## tetragonal La2BiTe3 (P-4m2)
r2SCAN+rVV10 results
V/N: 32.2 Å³/atom

## cubic Bi13O20 (I23)
hybrid DFT (HSE06) results
calculated energy gap: 1.53 eV

## GeSe2 (Fdd2)
r2SCAN+rVV10 results
net magnetic moment μ: 0.00 μB per atom

## tetragonal Cs2HgGe4Te8 (I-42m)
r2SCAN+rVV10 results
ΔEf: -0.31 eV atom⁻¹

## cubic MgNi (Fd-3m)
a learned potential, quasi-harmonic to first order, on a structure that the potential relaxed and DFT didn't results
linear thermal expansion coefficient αc at 300 K calculated with a machine learning interatomic potential: 14.3 ×10⁻⁶ K⁻¹

## hexagonal TiTaN2 (P63/mmc)
r2SCAN, for the best-conducting or the mean polarisation results
remark: above a zero of ε1 at 3.50 eV that is too damped to count
lowest plasmon energy (best-conducting or mean polarization): 9.89 eV

## monoclinic Zr8Tc (10-1) (C2/m)
DFT (r2SCAN) results
E_vac − EF: 3.84 eV

## LuCu2ScS4 (P3m1), (01-12) surface
DFT (r2SCAN) results
remark: may be polar
surface energy: 0.58 J/m^2

## trigonal Au2Zn3 (P-3m1)
r2SCAN+rVV10 results
degree of current spin polarization (negative when minority-spin dominated): 0.00 %
root mean square Fermi velocity: 11.59 10⁵ m/s
minimum plasma frequency over all directions: 7.21 eV
ρ × λ: 9.9 10⁻¹⁶ Ω m²
minimum ρλ over the transport axes: 9.5 10⁻¹⁶ Ω m²
highest ρλ among the transport axes: 10.8 10⁻¹⁶ Ω m²

## hexagonal Ba4Ru2O9 (P63/mmc)
DFT (r2SCAN) results
maximum local magnetic moment: 1.40 μ_B
net magnetization: 0.00 T
E(lowest non-FM order) − E(FM): -32.6 meV per magnetic atom

## palladinite (PdO)
DFT (r2SCAN) results
ΔEf: -0.59 eV atom⁻¹
measured: formation enthalpy = -112.6 kJ/mol (298 K)

## trigonal CaAs2O6 (10-12) (P-31m)
r2SCAN+rVV10 results
surface energy: 1.13 J/m^2

## AlIrTeO6 (P42nm), temperature: 300
Boltzmann equation in r2SCAN results
κl,avg at T = 300 K (r²SCAN): 29.9 W m⁻¹ K⁻¹
lattice thermal conductivity along the least conductive direction at 300 K (BTE, r2SCAN): 27.97 W m⁻¹ K⁻¹
lattice thermal conductivity anisotropy ratio κ_max/κ_min at 300 K (BTE, r2SCAN): 1.21
average phonon linewidth-to-frequency ratio at 300 K from the Boltzmann transport equation with r2SCAN: 0.70 %
off-diagonal share of the lattice thermal conductivity at 300 K from r2SCAN Boltzmann transport: 0.86 %

## orthorhombic Cu3Al4Si4 (Ibam)
DFT (PBEsol) results
density ρ: 4.31 g cm⁻³
formation energy with respect to competing phases: 118 meV atom⁻¹
electronic density of states at the Fermi level N(EF): 0.31 per eV per atom

## cubic KBaHfNbO6 (F-43m)
DFT (r2SCAN) results
B0: 181 GPa

## rhombohedral Sc2Al4C5 (R-3m)
DFT (r2SCAN) results
B0: 168 GPa

## As2Se2S (C2/m)
hybrid DFT (HSE06) results
calculated energy gap: 1.11 eV
measured: As2Se2S (amorphous): optical gap = 1.62 eV (298 K, glass; edge at 15% transmission, 0.178 cm thick (absorption about 8 cm-1), optical transmission)

## cubic FeCo7 (Fm-3m)
DFT (r2SCAN) results
density ρ: 8.91 g cm⁻³
cohesive energy: 4.71 eV atom⁻¹
electronic density of states at the Fermi level N(EF): 0.59 per eV per atom

## monoclinic TlSn2Br5 (011) (P21/c)
r2SCAN+rVV10 results
surface energy: 0.25 J/m^2

## hexagonal LaAu3In2 (P63/mmc)
r2SCAN, from the optical spectrum results
plasma frequency ωp of the free electrons: 4.46 eV

## orthorhombic CaIrGa4 (Pmma)
linear response in r2SCAN results
r2SCAN electron-phonon coupling strength: 0.38

## cubic Zr3Tl (Pm-3m)
r2SCAN+rVV10 results
net magnetic moment μ: 0.00 μB per atom

## hexagonal LaPdAs (P63/mmc)
DFT (r2SCAN) results
net magnetic moment μ: 0.00 μB per atom

## tetragonal Zn3BeSe4 (I-42m)
G0W0@r2SCAN (with r2SCAN's spin-orbit coupling added) results
calculated spin-orbit-corrected G0W0 minimum direct gap: 3.34 eV
calculated G₀W₀+SOC gap difference Eg(direct) − Eg(fundamental): 0.00 eV